Calculated properties

Calculations on (1-ethyl-1,4-cyclohexadiene)(ethylbenzene)ruthenium adsorbed on a full inhibitor layer of acetic acid (bound by AcOH + OH* → C2H3O2* + H2O; 3.4 per nm²) on amorphous SiO2 with 4.1 OH per nm² (1.45 nm² cell) with r2SCAN+rVV10 (remark: one patch of a glass that a learned potential made; the slab has a lower form) yield a smallest separation between an H atom of the molecule and an O atom of an inhibitor of 2.50 angstrom, a z-position of the precursor Ru relative to the top heavy atom of the undisturbed layer of 0.8 angstrom and a total Bader charge of the adsorbed molecule of 0.02 e.

With PBE0-D3(BJ)//ωB97X-D3(BJ), we obtain for the post-reaction complex of the ligand exchange Al(CH3)2Cl + SiH2Cl2 → Al(CH3)Cl2 + SiH2ClCH3 in the gas phase (spin singlet) (remark: not checked against measurements) a relative enthalpy at 298 K (vs. separated reactants) of -119.5 kJ/mol.

With r2SCAN on PBEsol geometries, we obtain for Mo-site Ni impurity at the mixed dislocation (b = 1/2⟨111⟩, character angle 71°) in molybdenum in Im-3m (dislocation with b = 1/2⟨111⟩ lying along ⟨111⟩ in the (110) slip plane, defect–image distance 8.1 Å along the line) (remark: this method missed its lab check in other metals) a segregation energy to the dislocation, sign chosen so that positive means attraction of 1.42 eV.

With ωB97M-V//r2SCAN+rVV10, we obtain for the reaction N-H* + GeH4 → N-GeH3* + H2 on a-Si3N4 slab terminated by NH2 (4.3 nm⁻²) and NH (4.3 nm⁻²) (1.16 nm² surface unit cell) (remark: not checked against measurements; its edge-sharing tetrahedra may be unusually reactive; one patch of a glass that a learned potential made; the slab has a lower form) a ΔEr for forming the adsorbed products from the non-interacting reactants of -0.13 eV, a reaction energy from the separated reactants to the separated products of 0.00 eV and a ΔE_des (gaseous product) of 0.13 eV.

With ωB97M-V/SMD//B3LYP-D4, we obtain for the first intermediate in the aqueous cleavage of the Si-N bond of SiH2(NH2)-NHSiH3 (a cluster model of hydrogen-rich nitride or polysilazane) by acid hydrolysis with H3O⁺ (3 further explicit waters, etchant at 1 mol/L, associative path; at this point: adduct) a Wiberg index of the scissile Si–N bond to the leaving group of 0.78, an IAO charge on the central Si atom of 1.24 e, an IAO charge on the leaving N of -1.17 e and a Wiberg bond index (WBI) for the new Si-O bond of 0.40.

With TASK, we obtain for hexagonal ReB2 in P63/mmc (remark: not checked against measurements) a Fermi surface area (both spin channels included) of 27.2 Å⁻², a vF (Fermi-surface average) of 9.20 ×10⁵ m/s and a DOS at EF of 0.187 states/(eV atom).

Calculations on aqueous [Hf(SO3)(OH)2(H2O)3] (pentagonal bipyramidal, singlet, ligand bound by 2 O; ligand, in any protonation state: sulfite) with B3LYP-D4/C-PCM with no outer waters yield a max. harmonic vib. freq. of 3841 cm^-1.

Calculations on one Ne atom in amorphous-phase HfO2 with transition-state theory on rev-vdW-DF2 on r2SCAN+rVV10 geometries (remark: not checked against measurements; a learned potential made the glass; uncertain by an order of magnitude or more; a real film may be far more permeable; in some cells the gas only turns or shifts at the saddle, or a lower path may be missing) yield a log10 permeability in mol/(m s Pa) at 25 °C (dilute-gas limit, median of 5 cells) of -66.8, a log10 permeability in mol/(m s Pa) at 200 °C (dilute-gas limit, median of 5 cells) of -47.4 and a log10 permeability in mol/(m s Pa) at 400 °C (dilute-gas limit, median of 5 cells) of -37.5.

With r2SCAN, we obtain for H at an interstitial site in amorphous In-Ga-Zn oxide (In:Ga:Zn = 5:1:3 at. ratio) (charge state +1, OH group bound to Zn (2.01 Å) and In (2.11 Å) through O, H···O distance to the next O 1.82 Å) (remark: a learned potential made the glass; this method's wavenumbers just missed their lab check) a harmonic O-H stretching frequency of 3374 cm^-1, a d(O–H) of 0.983 angstrom and a H Bader charge of 0.61 e.

Calculations on AlH(CH3)2F adsorbed on Al-terminated Al3Ti(110) with optB88-vdW//rev-vdW-DF2 (remark: the same calculation in rev-vdW-DF2 missed its lab check) yield a ΔEf [Al(s), CH4(g), HF(g), H2(g) reference] of -1.91 eV.

With HSE06, we obtain for Zr on B's site in Al7BN8 in Cm (an ordered alloy) (remark: this method missed its lab check on levels) a FWHM at 300 K of the luminescence from hole capture by a centre of charge 0 of 0.62 eV.

With LAK on r2SCAN geometries, we obtain for a Zn atom (bonded to 4 O; 3.69 Å from the defect) at interstitial H (charge -1; as a hydroxyl; nearest metals In at 2.6 Å, In at 2.6 Å, In at 2.8 Å, Zn at 3.1 Å and In at 3.2 Å) in amorphous In-Ga-Zn oxide (In:Ga:Zn = 2:2:1) (remark: such values missed their lab check; a learned potential made the glass; metals trap two of the electrons, and in HSE06 such forms are almost never as stable as charge +1; includes a lasting rearrangement of the glass) a ⁶⁷Zn quadrupole coupling C_Q (eQV_zz/h) of 16.9 MHz.